First-principles data

crystal; space group; system; method; remark; result; experiment
monoclinic WTeS; C2/m; two-dimensional crystal, 2-layer stack; HSE06@PBE; -; ionization potential 4.81 eV; -
tetragonal InRuZrMg (110) surface; P4mm; 4.6 Å slab; PET-OMat-S (machine-learned potential); -; surface energy σ 1.19 J m-2; -
AgCd; P-6m2; (11-20) surface, 10.5 Å film; PBEsol; -; surface energy σ 0.89 J m-2; -
cubic SnRbCsBr6 (110) surface; F-43m; 15.7 Å slab; PBE; -; theoretical minimum direct energy gap 1.494 eV; -
wurtzite ZnSe (10-10) surface; P6_3mc; 14.0 Å slab; PBEsol; -; EA 4.26 eV; ZnSe (F-43m): electron affinity 4.09 eV (300 K)
trigonal ZnHgMgS3 (11-20) surface; P3m1; 7.9 Å slab; GLLB-SC; -; theoretical minimum direct energy gap 3.387 eV; -
tetragonal NiCoHfSi2 (100) surface; I-4m2; 5.5 Å slab; r²SCAN; doubtful: the cell's symmetry or starting geometry may have kept it from a lower structure; density of states within about 0.2 eV of the Fermi energy 0.940 states/eV per atom; -
orthorhombic PtZrSi2 (010) surface; Pmn2_1; 11.5 Å slab; optB86b-vdW; -; work function 3.87 eV; -
monoclinic TiZrSi2 (100) surface; P2_1/m; 5.1 Å slab; r²SCAN; -; work function 3.71 eV; -
monoclinic Sn2SSe3; Pm; two-dimensional crystal, 1-layer; PBEsol+D3; doubtful; ionization potential 6.01 eV; -
monoclinic Bi2Sb2Se3Te3; Cm; -; HSE06; -; "theoretical largest energy gap near the Fermi level 0.411 eV; theoretical energy separation between the highest filled and lowest empty states 0.411 eV"; -
monoclinic VHfS4; P2/m; two-dimensional crystal, 2-layer stack; PBE+D3(BJ); -; "density of states within about 0.2 eV of the Fermi energy 0.448 states/eV per atom; spin polarization P close to the Fermi level 91.72 %; largest local magnetic moment (spin contribution) 1.018 μB"; -
monoclinic GeSi5N8; Pm; neutral N vacancy defect (VN) (site 6 of 8), 28-atom simulation cell, with respect to the elemental phases; PBE; -; energy of formation 5.24 eV; -
tetragonal TiHfN2; P4/mmm; -; PBEsol; -; density of states within about 0.4 eV of the Fermi energy 0.400 states/eV per atom; -
pyrite-type PdSb2; -; -; PBEsol; -; heat of formation -0.38 eV atom⁻¹; -
orthorhombic SnMg (100) surface; Pmmn; 5.3 Å slab; MACE-MPA-0 (machine-learned potential); -; surface energy σ 0.50 J m-2; -
cubic FeHfSe (110) surface; F-43m; 6.1 Å slab; PBEsol; doubtful; "average nearest-neighbor distance ⟨d_NN⟩ 2.399 Å; z_max − z_min of the slab's atomic positions 4.083 Å; closest atom–atom distance 2.369 Å"; -
trigonal CdMgS2 (11-20) surface; P3m1; 8.1 Å slab; LDA; -; EA 4.07 eV; -
tetragonal TiZrO4 (100) surface; I-4m2; 7.8 Å slab; PBEsol; -; EA 3.94 eV; -
Al6In; -; (100)-oriented slab, ~14 Å thick ({221} of the parent cubic lattice); LDA; -; work function 4.16 eV; -
β-Sn3N4; P63/m; (0001) surface, 8.7 Å film; PBE; -; surface energy σ 1.54 J m-2; -
NiAs-type NiTe; -; neutral interstitial H atom (H_i), simulation box of 32 atoms; PBEsol; -; density of states within about 0.4 eV of the Fermi energy 0.588 states/eV per atom; -
Nb2MoReS8; Pmm2; -; r²SCAN+rVV10; -; volume per atom 18.6 Å3/atom; -
orthorhombic SnAlCuO4; Imma; neutral Cu self-interstitial (Cu_i), simulation box of 28 atoms; HSE06; -; "net μ_spin per cell 1 μB; largest local magnetic moment (spin contribution) 0.403 μB"; -
In5AlN6; R3; neutral N vacancy (site 4 of 4), 24-atom cell; PBE; doubtful; "net μ_spin per cell 0.119 μB; largest local magnetic moment (spin contribution) 0.028 μB"; -
δ-GaSe; P6_3mc; two-dimensional crystal, 3-layer stack; PBE+D4; -; ionization potential 5.38 eV; GaSe (phase not stated): ionisation energy 5.4 eV
AlIn3N4; P63mc; -; r²SCAN+D3(BJ); doubtful: it includes the strain energy of another functional's geometry; excess enthalpy over a mechanical mixture of P63mc InN and P63mc AlN 25.60 meV atom⁻¹; -
trigonal Mo3WS3Se5; P3m1; neutral W self-interstitial (W_i), 36-atom simulation cell, with respect to the elemental phases; optB88-vdW; doubtful: it includes the strain energy of another functional's geometry; energy of formation 4.59 eV; -
SnZnO3; -; (001)-oriented slab, approximately 12 Å thick, with S on the outermost O sites; r²SCAN; -; ionization potential 6.21 eV; -
monoclinic SnSi2N4 (010) surface; P2_1/m; 7.6 Å slab; HSE06@PBE; -; EA 5.28 eV; -
hexagonal NiPtFe6; P-6m2; -; LDA; doubtful: it includes the strain energy of another functional's geometry; heat of formation 0.17 eV atom⁻¹; -
trigonal Pb2SnSeTe2; P-3m1; -; PET-OMAD-S (machine-learned potential); -; volume per atom 30.9 Å3/atom; -